Relaxed structures from a DFT study of these cases:
- a Ga vacancy with added H near the interface of SiO2 on the polar faces of GaN
- a Ga vacancy near the interface of SiO2 on the polar faces of GaN

They can include metastable forms and reference structures, such as a clean host or a free molecule. Learned potentials proposed many of the starting structures, and made any amorphous part.

A periodic cell (Ga78H7N75O73Si33, charge +1, net moment 1 μB), relaxed in HSE06:
266
Lattice="11.4786 0 0 -0.4415 11.4701 0 0.483 -0.349 25.1699" pbc="T T T"
N 2.298 8.86 0.439
N 8.454 7.215 0.509
N 4.588 11.126 0.604
N 9.377 4.195 0.702
N 6.242 4.892 0.746
N 3.219 5.744 0.714
N 0.113 6.49 0.715
N 5.407 8.023 0.689
N 1.881 0.471 0.849
N 10.704 9.574 0.823
N 10.307 1.202 0.907
N 7.192 1.941 0.898
N 1.003 3.48 0.851
N 7.717 10.363 0.851
N 4.104 2.735 0.964
Ga 1.874 7.072 1.25
Ga 10.25 7.746 1.242
Ga 4.067 9.361 1.204
Ga 3.711 0.897 1.335
Ga 8.008 5.443 1.252
Ga 7.194 8.558 1.313
Ga 1.021 10.101 1.305
Ga 6.754 0.128 1.369
Ga 8.972 2.445 1.431
Ga 2.756 4.007 1.427
Ga 11.117 4.751 1.356
Ga 4.991 6.213 1.361
Ga 0.557 1.715 1.493
Ga 5.872 3.197 1.518
Ga 9.453 10.902 1.484
N 8.052 5.504 3.248
N 1.887 7.054 3.238
N 10.245 7.786 3.238
N 4.08 9.33 3.214
N 6.745 0.137 3.333
N 3.666 0.906 3.323
N 11.138 4.734 3.319
N 4.976 6.265 3.309
N 7.182 8.546 3.275
N 1.009 10.082 3.272
N 0.574 1.688 3.418
N 8.944 2.449 3.389
N 5.859 3.201 3.435
N 2.757 3.987 3.364
N 9.413 10.857 3.411
Ga 1.903 0.387 3.95
Ga 3.201 5.779 3.927
Ga 0.11 6.532 3.89
Ga 8.502 7.266 3.913
Ga 5.403 8.06 3.888
Ga 2.33 8.823 3.9
Ga 10.732 9.55 3.933
Ga 7.629 10.333 3.942
Ga 4.537 11.101 3.927
Ga 10.281 1.181 4.012
Ga 7.183 1.913 3.998
Ga 4.074 2.691 3.988
Ga 0.99 3.484 3.986
Ga 9.367 4.25 3.953
Ga 6.31 5.004 3.96
N 1.888 0.385 5.912
N 7.166 1.924 5.942
N 4.068 2.704 5.948
N 0.988 3.469 5.923
N 9.36 4.253 5.912
N 6.298 5.008 5.916
N 3.213 5.769 5.88
N 0.115 6.528 5.873
N 8.497 7.277 5.882
N 5.411 8.056 5.888
N 2.326 8.829 5.866
N 10.733 9.561 5.896
N 7.625 10.339 5.904
N 4.541 11.112 5.895
N 10.278 1.169 5.967
Ga 6.747 0.137 6.546
Ga 3.643 0.903 6.536
Ga 0.587 1.677 6.55
Ga 8.932 2.459 6.524
Ga 5.85 3.223 6.541
Ga 2.739 4 6.542
Ga 11.138 4.736 6.516
Ga 4.969 6.269 6.516
Ga 1.893 7.042 6.485
Ga 10.259 7.794 6.522
Ga 7.178 8.556 6.491
Ga 4.091 9.329 6.477
Ga 9.404 10.827 6.528
Ga 8.043 5.515 6.578
Ga 1.001 10.086 6.554
N 1.918 7.04 8.425
N 7.396 8.624 8.441
N 3.938 9.494 8.423
N 6.761 0.148 8.518
N 3.633 0.913 8.498
N 0.604 1.67 8.513
N 8.916 2.457 8.458
N 5.837 3.237 8.5
N 2.71 4.016 8.492
N 11.132 4.714 8.467
N 4.961 6.212 8.49
N 10.251 7.796 8.489
N 0.996 10.095 8.543
N 9.429 10.817 8.489
N 8.019 5.509 8.556
H 5.19 7.152 8.809
Ga 10.269 1.183 9.003
Ga 0.147 6.511 8.993
Ga 7.163 1.961 9.123
Ga 4.042 2.739 9.056
Ga 9.368 4.218 9.12
Ga 2.278 8.777 9.148
Ga 4.558 11.189 9.14
Ga 1.899 0.399 9.217
Ga 0.968 3.459 9.175
Ga 3.184 5.767 9.184
Ga 8.52 7.249 9.224
Ga 10.729 9.543 9.203
Ga 7.673 10.395 9.189
Ga 6.27 4.976 9.251
N 10.233 1.183 10.88
N 3.985 2.757 10.942
N 0.225 6.518 10.86
N 7.124 1.95 11.074
N 9.351 4.21 11.059
N 3.233 5.766 11.106
N 2.383 8.791 11.078
N 7.741 10.365 11.127
N 4.54 11.148 11.106
N 0.891 3.429 11.202
N 8.503 7.271 11.188
N 10.789 9.482 11.248
N 1.929 0.404 11.277
N 6.211 4.951 11.262
Ga 4.096 9.371 11.53
Ga 11.098 4.843 11.602
Ga 6.804 0.162 11.719
Ga 3.74 1.053 11.74
Ga 0.432 1.574 11.695
Ga 8.925 2.417 11.652
Ga 5.718 3.104 11.726
Ga 10.357 7.588 11.68
N 5.474 8.065 11.716
Ga 9.548 10.916 11.682
Ga 2.705 3.987 11.785
Ga 8.018 5.442 11.783
Ga 1.892 6.994 11.785
Ga 1.09 10.036 11.915
Ga 7.353 8.64 11.973
Ga 4.889 6.178 12.053
O 10.617 6.056 13.047
O 10.954 0.339 13.175
O 4.88 2.046 13.202
H 2.732 3.947 13.315
H 1.673 6.94 13.297
O 8.948 2.005 13.412
O 6.198 11.26 13.442
O 8.189 5.308 13.565
O 1.527 9.761 13.64
O 7.512 8.97 13.748
O 4.792 6.299 13.865
Si 9.831 0.957 14.251
Si 9.607 5.586 14.254
Si 7.096 10.381 14.443
Si 4.955 2.426 14.815
O 8.495 11.178 14.769
O 6.064 3.623 14.884
O 3.168 8.059 14.911
O 10.163 4.261 14.959
Si 2.396 9.479 14.956
O 3.562 10.616 14.98
Si 3.913 6.652 15.18
O 3.505 2.925 15.316
O 9.616 6.828 15.285
O 2.785 5.485 15.362
O 10.601 1.701 15.45
O 5.415 1.193 15.733
O 0.984 3.5 15.712
O 6.115 10.256 15.732
Si 10.896 3.217 15.948
Si 2.492 4.013 15.961
O 7.365 5.834 16.033
Si 4.74 11.078 15.998
Si 6.776 4.308 16.177
O 1.514 9.549 16.288
Si 8.513 6.931 16.454
O 4.766 6.777 16.584
O 7.903 3.294 16.716
O 8.182 8.505 16.682
O 10.492 9.845 16.86
O 5.619 4.435 17.305
O 10.343 3.346 17.476
O 2.653 4.081 17.54
Si 0.487 9.573 17.509
Si 9.021 9.631 17.509
O 4.237 10.81 17.504
O 8.115 10.955 17.697
Si 5.27 5.915 17.887
O 9.112 6.441 17.871
Si 8.817 3.191 18.06
O 0.534 8.152 18.301
O 0.902 10.781 18.522
O 6.606 6.407 18.703
O 8.574 1.804 18.827
Si 2.748 4.844 18.943
Si 4.885 -0.186 19.041
Si 8.015 0.302 19.004
O 4.071 5.786 18.952
O 9.382 9.181 19.025
O 8.358 4.344 19.109
Si 8.14 5.951 19.075
O 6.428 0.257 19.159
O 1.46 5.786 19.197
O 4.003 1.15 19.302
Si 0.997 7.284 19.593
O 2.885 3.639 19.984
O 4.031 10.033 20.01
Si 1.195 -0.158 20.053
O 2.278 8.023 20.238
O 1.648 1.377 20.281
Si 3.121 2.082 20.3
O 8.157 11.07 20.349
Si 9.437 10.094 20.368
O 8.61 6.611 20.46
O 10.699 11.089 20.483
O 11.239 7.126 20.649
Si 2.872 9.356 20.933
O 1.678 10.437 21.038
Si 9.778 7.357 21.296
O 9.488 8.941 21.483
O 3.943 2.185 21.683
O 5.359 0.052 22.337
O 3.243 8.925 22.462
Si 4.828 1.48 22.811
O 9.66 6.756 22.823
O 5.729 8.962 23.413
O 4.932 4.5 23.494
O 11.062 4.593 23.546
O 1.13 7.645 23.518
O 9.779 2.236 23.623
O 6.03 2.252 23.583
O 8.366 4.424 23.645
O 2.334 5.044 23.563
O 1.121 1.186 23.741
O 6.973 6.568 23.657
O 7.788 -0.245 23.825
O 4.271 6.924 23.812
O 8.314 8.638 23.838
Si 2.295 8.699 23.775
Ga 5.604 10.702 23.772
O 9.909 10.654 23.843
Ga 0.768 5.896 23.918
Si 8.527 7.052 23.936
O 1.65 10.198 23.878
O 3.703 1.024 23.959
Si 9.793 3.774 24.046
Ga 6.604 4.013 23.956
Ga 10.853 0.897 24.096
Si 3.781 5.392 24.084
Si 5.736 7.562 24.086
Si 2.312 0.276 24.258
Si 8.444 10.169 24.251
H 7.647 1.562 25.043
H 1.494 3.075 24.999
H 11.13 9.348 24.978
H 4.673 2.408 25.12

A periodic cell (Ga78H7N75O73Si33, charge +1, net moment 3 μB), relaxed in HSE06:
266
Lattice="11.4786 0 0 -0.4415 11.4701 0 0.483 -0.349 25.1699" pbc="T T T"
N 2.297 8.86 0.437
N 8.454 7.216 0.509
N 4.588 11.125 0.605
N 9.376 4.194 0.702
N 6.242 4.892 0.746
N 3.217 5.744 0.713
N 0.11 6.49 0.714
N 5.406 8.022 0.689
N 1.881 0.471 0.849
N 1.001 3.479 0.849
N 10.702 9.574 0.825
N 10.306 1.201 0.908
N 7.192 1.939 0.898
N 7.716 10.362 0.852
N 4.103 2.734 0.961
Ga 1.872 7.072 1.247
Ga 10.248 7.746 1.244
Ga 4.066 9.36 1.203
Ga 3.71 0.896 1.336
Ga 8.008 5.444 1.252
Ga 7.194 8.557 1.314
Ga 1.02 10.101 1.305
Ga 6.754 0.126 1.371
Ga 8.971 2.444 1.431
Ga 2.755 4.005 1.423
Ga 11.116 4.751 1.355
Ga 4.99 6.212 1.359
Ga 0.556 1.714 1.493
Ga 5.871 3.195 1.515
Ga 9.45 10.901 1.486
N 8.053 5.505 3.248
N 1.883 7.055 3.235
N 10.242 7.786 3.24
N 4.079 9.33 3.214
N 6.746 0.134 3.336
N 3.665 0.905 3.323
N 11.137 4.734 3.319
N 4.975 6.265 3.308
N 7.181 8.546 3.276
N 1.008 10.083 3.272
N 0.573 1.688 3.418
N 8.943 2.449 3.389
N 5.858 3.198 3.432
N 2.755 3.985 3.36
N 9.41 10.856 3.414
Ga 1.902 0.387 3.95
Ga 3.197 5.779 3.919
Ga 0.108 6.532 3.89
Ga 8.5 7.268 3.919
Ga 5.403 8.061 3.888
Ga 2.328 8.823 3.899
Ga 10.731 9.55 3.934
Ga 7.628 10.329 3.949
Ga 4.536 11.1 3.927
Ga 10.279 1.18 4.013
Ga 7.182 1.911 3.998
Ga 4.073 2.692 3.988
Ga 0.989 3.483 3.985
Ga 9.366 4.25 3.953
Ga 6.312 5.002 3.953
N 1.887 0.386 5.913
N 7.165 1.923 5.942
N 4.068 2.706 5.948
N 0.987 3.468 5.923
N 9.36 4.253 5.911
N 6.301 5.006 5.906
N 3.205 5.769 5.871
N 0.113 6.528 5.873
N 8.495 7.281 5.891
N 5.414 8.06 5.889
N 2.325 8.829 5.865
N 10.734 9.561 5.895
N 7.625 10.332 5.913
N 4.539 11.112 5.895
N 10.277 1.169 5.967
Ga 6.746 0.136 6.547
Ga 3.642 0.904 6.535
Ga 0.586 1.677 6.55
Ga 8.932 2.459 6.524
Ga 5.85 3.224 6.54
Ga 2.737 4.002 6.541
Ga 11.137 4.736 6.516
Ga 4.968 6.274 6.487
Ga 1.891 7.043 6.485
Ga 10.259 7.795 6.524
Ga 7.183 8.556 6.518
Ga 4.089 9.329 6.477
Ga 9.405 10.826 6.529
Ga 8.043 5.515 6.578
Ga 1.001 10.087 6.554
N 4.918 6.041 8.432
N 1.912 7.043 8.425
N 3.932 9.498 8.422
N 6.762 0.14 8.518
N 3.631 0.915 8.498
N 0.599 1.666 8.513
N 8.917 2.456 8.458
N 5.84 3.227 8.5
N 2.699 4.008 8.493
N 11.13 4.715 8.466
N 10.243 7.799 8.489
N 7.238 8.577 8.496
N 0.995 10.096 8.543
N 9.421 10.809 8.489
N 8.023 5.514 8.556
H 6.306 8.317 8.815
Ga 10.264 1.173 9.001
Ga 0.137 6.516 8.992
Ga 7.168 1.95 9.123
Ga 4.041 2.741 9.057
Ga 9.369 4.22 9.12
Ga 2.277 8.778 9.15
Ga 4.556 11.191 9.139
Ga 1.897 0.399 9.217
Ga 0.957 3.454 9.177
Ga 3.158 5.767 9.196
Ga 8.51 7.271 9.209
Ga 10.728 9.544 9.202
Ga 7.672 10.365 9.174
Ga 6.293 4.963 9.268
N 10.231 1.182 10.879
N 3.986 2.759 10.943
N 0.225 6.519 10.859
N 7.125 1.947 11.074
N 9.351 4.21 11.059
N 3.228 5.769 11.114
N 2.381 8.792 11.08
N 7.742 10.358 11.12
N 4.539 11.148 11.106
N 0.889 3.428 11.204
N 8.503 7.274 11.181
N 10.789 9.483 11.247
N 1.928 0.406 11.277
N 6.215 4.95 11.268
Ga 4.095 9.371 11.533
Ga 11.097 4.844 11.603
Ga 6.807 0.157 11.712
Ga 3.74 1.054 11.739
Ga 0.429 1.572 11.697
Ga 8.925 2.417 11.652
Ga 5.719 3.101 11.729
Ga 10.355 7.59 11.675
N 5.474 8.066 11.72
Ga 9.545 10.915 11.678
Ga 2.702 3.986 11.787
Ga 8.023 5.448 11.783
Ga 1.887 6.997 11.791
Ga 1.089 10.038 11.916
Ga 7.355 8.64 11.976
Ga 4.89 6.181 12.051
O 10.617 6.057 13.047
O 10.956 0.34 13.173
O 4.881 2.047 13.204
H 2.729 3.946 13.317
H 1.666 6.945 13.303
O 8.952 2.009 13.412
O 6.204 11.26 13.437
O 8.19 5.314 13.566
O 1.529 9.765 13.64
O 7.516 8.97 13.75
O 4.791 6.3 13.863
Si 9.834 0.959 14.25
Si 9.608 5.589 14.255
Si 7.1 10.383 14.442
Si 4.956 2.428 14.816
O 8.498 11.181 14.768
O 6.066 3.625 14.884
O 3.17 8.062 14.91
O 10.163 4.262 14.959
Si 2.398 9.482 14.956
O 3.564 10.618 14.98
Si 3.914 6.654 15.179
O 3.506 2.927 15.317
O 9.619 6.829 15.287
O 10.604 1.702 15.45
O 2.785 5.488 15.363
O 5.417 1.195 15.733
O 0.985 3.503 15.712
O 6.118 10.259 15.731
Si 10.897 3.218 15.948
Si 2.493 4.015 15.962
O 7.368 5.835 16.035
Si 4.742 11.08 15.998
Si 6.777 4.309 16.178
O 1.516 9.552 16.288
Si 8.516 6.933 16.455
O 4.768 6.779 16.582
O 7.904 3.295 16.717
O 8.184 8.506 16.683
O 10.494 9.847 16.86
O 5.62 4.437 17.305
O 10.344 3.347 17.476
O 2.653 4.082 17.54
Si 0.488 9.575 17.509
Si 9.022 9.632 17.51
O 4.24 10.811 17.504
O 8.116 10.956 17.698
Si 5.271 5.917 17.887
O 9.114 6.443 17.872
Si 8.819 3.192 18.061
O 0.535 8.153 18.3
O 0.902 10.782 18.523
O 6.608 6.409 18.703
O 8.576 1.805 18.828
Si 2.75 4.846 18.943
Si 4.886 -0.184 19.041
Si 8.017 0.303 19.005
O 4.072 5.789 18.952
O 9.384 9.183 19.025
O 8.359 4.345 19.109
Si 8.141 5.952 19.075
O 6.429 0.259 19.16
O 1.461 5.787 19.198
O 4.004 1.151 19.3
Si 0.998 7.285 19.593
O 2.887 3.641 19.984
O 4.032 10.034 20.01
Si 1.196 -0.156 20.053
O 2.278 8.025 20.238
O 1.648 1.379 20.28
Si 3.122 2.084 20.3
O 8.158 11.071 20.349
Si 9.438 10.095 20.369
O 8.611 6.612 20.46
O 10.7 11.091 20.485
O 11.239 7.128 20.649
Si 2.873 9.358 20.934
O 1.68 10.44 21.039
Si 9.779 7.359 21.297
O 9.488 8.942 21.483
O 3.945 2.185 21.682
O 5.36 0.051 22.337
O 3.242 8.927 22.463
Si 4.828 1.479 22.811
O 9.661 6.756 22.823
O 5.728 8.962 23.413
O 4.931 4.499 23.494
O 11.061 4.593 23.545
O 1.129 7.645 23.517
O 9.778 2.235 23.623
O 6.029 2.252 23.585
O 8.365 4.423 23.644
O 2.333 5.044 23.562
O 1.119 1.186 23.742
O 6.973 6.568 23.656
O 7.788 -0.244 23.826
O 4.272 6.923 23.811
O 8.313 8.638 23.837
Si 2.293 8.7 23.774
Ga 5.605 10.702 23.773
O 9.909 10.653 23.843
Ga 0.766 5.896 23.917
Si 8.527 7.053 23.936
O 1.647 10.198 23.877
O 3.702 1.022 23.957
Si 9.792 3.773 24.045
Ga 6.604 4.013 23.956
Ga 10.852 0.896 24.097
Si 3.78 5.392 24.083
Si 5.736 7.562 24.086
Si 2.311 0.276 24.258
Si 8.444 10.169 24.252
H 7.648 1.558 25.043
H 1.491 3.073 24.997
H 11.127 9.348 24.98
H 4.673 2.405 25.117

A periodic cell (Ga78H7N75O73Si33, net moment 2 μB), relaxed in HSE06:
266
Lattice="11.4786 0 0 -0.4415 11.4701 0 0.483 -0.349 25.1699" pbc="T T T"
N 2.301 8.861 0.442
N 8.455 7.219 0.51
N 4.589 11.124 0.613
N 9.377 4.195 0.7
N 6.243 4.892 0.746
N 3.219 5.745 0.719
N 0.114 6.492 0.72
N 5.407 8.023 0.694
N 1.003 3.479 0.849
N 10.708 9.576 0.828
N 1.886 0.47 0.855
N 10.307 1.202 0.909
N 7.192 1.935 0.903
N 7.715 10.364 0.854
N 4.104 2.729 0.967
Ga 4.068 9.359 1.224
Ga 8.009 5.445 1.259
Ga 1.876 7.076 1.265
Ga 10.251 7.748 1.253
Ga 7.193 8.558 1.328
Ga 1.026 10.098 1.322
Ga 6.751 0.124 1.393
Ga 3.715 0.891 1.362
Ga 8.971 2.445 1.437
Ga 2.757 4.004 1.43
Ga 11.117 4.751 1.362
Ga 4.993 6.214 1.371
Ga 0.558 1.714 1.498
Ga 5.872 3.195 1.52
Ga 9.452 10.902 1.491
N 8.054 5.505 3.247
N 1.888 7.061 3.246
N 10.242 7.786 3.239
N 4.083 9.327 3.221
N 6.74 0.13 3.35
N 3.673 0.897 3.338
N 11.138 4.734 3.318
N 4.978 6.268 3.313
N 7.18 8.545 3.281
N 1.017 10.077 3.283
N 0.575 1.688 3.417
N 8.943 2.449 3.388
N 5.859 3.2 3.432
N 2.756 3.984 3.361
N 9.412 10.856 3.412
Ga 3.2 5.778 3.93
Ga 0.11 6.534 3.898
Ga 8.5 7.268 3.928
Ga 5.4 8.064 3.922
Ga 2.346 8.826 3.942
Ga 10.734 9.549 3.941
Ga 1.903 0.386 3.961
Ga 10.28 1.18 4.019
Ga 7.181 1.911 4.005
Ga 4.075 2.69 3.998
Ga 0.991 3.483 3.992
Ga 9.367 4.25 3.959
Ga 6.312 5.003 3.963
Ga 7.63 10.327 3.96
Ga 4.534 11.082 3.974
N 1.884 0.388 5.91
N 7.165 1.926 5.939
N 4.069 2.705 5.946
N 0.987 3.469 5.923
N 9.36 4.252 5.911
N 6.302 5.005 5.907
N 3.209 5.766 5.87
N 0.112 6.528 5.87
N 8.497 7.279 5.891
N 5.413 8.06 5.902
N 2.351 8.833 5.903
N 10.734 9.56 5.892
N 7.63 10.331 5.911
N 4.536 11.085 5.936
N 10.276 1.17 5.965
Ga 3.641 0.9 6.544
Ga 8.93 2.458 6.531
Ga 5.849 3.225 6.548
Ga 2.739 4.002 6.55
Ga 11.137 4.737 6.523
Ga 4.971 6.279 6.503
Ga 1.893 7.041 6.489
Ga 10.26 7.796 6.531
Ga 7.181 8.554 6.528
Ga 9.406 10.825 6.536
Ga 6.749 0.135 6.552
Ga 0.585 1.678 6.557
Ga 8.042 5.515 6.585
Ga 1.005 10.086 6.56
Ga 4.11 9.308 6.662
N 4.915 6.036 8.433
N 1.898 7.039 8.414
N 6.764 0.15 8.503
N 3.619 0.938 8.488
N 0.591 1.671 8.512
N 8.913 2.459 8.459
N 5.836 3.232 8.501
N 2.694 4.015 8.494
N 11.126 4.716 8.467
N 10.236 7.799 8.489
N 7.24 8.58 8.494
N 0.969 10.103 8.527
N 9.415 10.814 8.486
N 8.021 5.512 8.558
N 4.071 9.361 8.611
H 6.28 8.386 8.787
Ga 10.259 1.173 9.003
Ga 0.136 6.521 8.993
Ga 7.16 1.947 9.123
Ga 4.034 2.742 9.057
Ga 9.366 4.22 9.124
Ga 2.3 8.804 9.086
Ga 4.531 11.157 9.07
Ga 1.896 0.392 9.201
Ga 0.956 3.456 9.178
Ga 3.156 5.781 9.19
Ga 8.497 7.275 9.209
Ga 10.727 9.547 9.2
Ga 7.662 10.368 9.163
Ga 6.288 4.967 9.273
N 10.231 1.178 10.881
N 3.982 2.749 10.944
N 0.22 6.508 10.859
N 2.354 8.777 11.032
N 7.127 1.945 11.07
N 9.35 4.205 11.062
N 3.227 5.76 11.107
Ga 4.151 9.295 11.12
N 7.743 10.358 11.108
N 4.548 11.149 11.053
N 0.888 3.421 11.201
N 8.509 7.267 11.183
N 10.793 9.482 11.243
N 1.926 0.393 11.262
N 6.216 4.941 11.27
Ga 11.098 4.837 11.602
N 5.499 8.034 11.596
Ga 6.786 0.143 11.683
Ga 3.747 1.015 11.69
Ga 0.434 1.561 11.689
Ga 8.92 2.409 11.652
Ga 5.716 3.091 11.727
Ga 10.36 7.593 11.662
Ga 9.546 10.907 11.671
Ga 2.704 3.98 11.783
Ga 8.022 5.443 11.783
Ga 1.895 7.01 11.77
Ga 7.344 8.636 11.948
Ga 1.123 10.016 11.9
Ga 4.891 6.189 12.033
O 10.626 6.042 13.054
O 10.955 0.34 13.174
O 4.89 2.061 13.204
H 2.715 3.947 13.315
H 1.673 6.947 13.283
O 6.68 -0.137 13.431
O 8.972 2.03 13.421
O 8.192 5.312 13.57
O 7.489 8.991 13.723
O 1.48 9.754 13.651
O 4.781 6.305 13.85
Si 9.837 0.96 14.248
Si 9.611 5.586 14.254
Si 7.095 10.407 14.416
Si 4.957 2.431 14.808
O 8.503 11.181 14.775
O 6.066 3.63 14.895
O 3.163 8.066 14.929
Si 2.384 9.483 14.94
O 10.153 4.269 14.989
O 3.539 10.63 14.984
Si 3.91 6.658 15.164
O 3.509 2.932 15.32
O 9.615 6.833 15.284
O 2.78 5.493 15.365
O 10.604 1.699 15.458
O 5.405 1.201 15.738
O 0.983 3.503 15.719
O 6.108 10.268 15.705
Si 10.896 3.214 15.954
Si 2.492 4.018 15.954
O 7.366 5.835 16.044
Si 4.732 11.082 15.982
Si 6.778 4.308 16.183
O 1.512 9.551 16.288
Si 8.515 6.935 16.451
O 4.769 6.77 16.574
O 7.906 3.295 16.725
O 8.179 8.508 16.684
O 10.488 9.854 16.866
O 5.628 4.434 17.32
O 10.347 3.338 17.489
O 2.652 4.086 17.537
Si 0.487 9.577 17.504
Si 9.014 9.637 17.506
O 4.252 10.805 17.499
O 8.106 10.96 17.702
Si 5.271 5.919 17.881
O 9.113 6.449 17.872
Si 8.82 3.193 18.066
O 0.528 8.157 18.304
O 0.903 10.782 18.523
O 6.605 6.414 18.706
O 8.57 1.809 18.839
Si 2.751 4.848 18.937
O 4.071 5.793 18.949
Si 4.883 -0.186 19.031
Si 8.011 0.306 19.01
O 9.373 9.186 19.024
O 8.363 4.351 19.113
Si 8.139 5.957 19.073
O 6.423 0.262 19.172
O 1.461 5.789 19.199
O 3.997 1.15 19.287
Si 0.994 7.287 19.592
O 2.888 3.641 19.979
O 4.024 10.038 20.008
Si 1.195 -0.156 20.052
O 2.275 8.026 20.238
O 1.65 1.379 20.281
Si 3.125 2.083 20.293
Si 9.436 10.098 20.367
O 8.155 11.073 20.353
O 8.608 6.618 20.459
O 10.697 11.095 20.479
O 11.237 7.125 20.65
Si 2.869 9.359 20.936
O 1.673 10.438 21.04
Si 9.777 7.36 21.298
O 9.493 8.945 21.481
O 3.957 2.18 21.67
O 5.355 0.043 22.349
O 3.242 8.922 22.462
Si 4.83 1.478 22.81
O 9.655 6.76 22.823
O 5.727 8.964 23.419
O 4.93 4.498 23.499
O 11.059 4.604 23.545
O 1.132 7.649 23.521
O 9.791 2.24 23.616
O 6.033 2.252 23.576
O 8.364 4.418 23.639
O 2.335 5.048 23.565
O 1.122 1.182 23.745
O 6.974 6.573 23.66
O 7.786 -0.242 23.824
O 4.274 6.923 23.814
O 8.314 8.644 23.835
Si 2.3 8.7 23.782
Ga 5.602 10.703 23.791
O 9.905 10.657 23.844
Ga 0.771 5.9 23.93
Si 8.527 7.06 23.941
O 1.661 10.201 23.877
O 3.698 1.037 23.954
Si 9.793 3.776 24.046
Ga 6.604 4.012 23.963
Ga 10.855 0.898 24.104
Si 3.781 5.393 24.092
Si 5.736 7.565 24.095
Si 2.317 0.278 24.267
Si 8.441 10.173 24.257
H 7.646 1.547 25.049
H 1.494 3.073 24.998
H 11.138 9.349 24.984
H 4.666 2.392 25.123
